Computed values

formula, symmetry, case, functional, result
GaInN2, R-3m, -, PET-MAD-S 1.6 (machine-learned potential), atomic volume 11.0 A^3/atom
ordered GaP₀.₅As₀.₅, P3m1, -, LDA, me* 0.17 m₀
Li2 Pd7 Pt7, Cm, -1.6% biaxial strain in the (010) plane, PBE, density of states within about 0.4 eV of the Fermi energy 1.058 states/eV per atom; strain energy 7.795 meV/atom; half-trace of the in-plane stress tensor (compression negative) -4.885 GPa
Pb2HfTiO6, P4mm, -, SevenNet-l3i5 (machine-learned potential), B0 100 GPa